Simulation summary

With r2SCAN + Landauer transport, we obtain for the fcc Ag(111) / bcc W(110) junction (stack given from the bottom up, 14/15 in-plane cell matching, maximum strain 1.6%, parallel close-packed rows) (remark: this method missed its lab check; an idealized interface) an ASR (area-specific resistance) of 3.43 fΩ m², a mean electron reflection probability for incidence from the lower Ag of 75.0 %, an average electron reflection coefficient, incident from the top W of 73.7 % and a G/A (Landauer) of 0.2165 ×10¹⁵ S/m². Calculations on the (41-51) twin boundary in WC-type TaN with PBEsol + Landauer transport (remark: the same calculation in r2SCAN missed its lab check on pure metals' clean boundaries; a lower structure may exist; sensitive to the cell, as the crystal has few channels) yield an ASR (area-specific resistance) of 79.5 fΩ m², a 1 − T̄ (T̄ = mean electron transmission probability) of 78.1 % and a G/A (Landauer) of 0.009829 ×10¹⁵ S/m².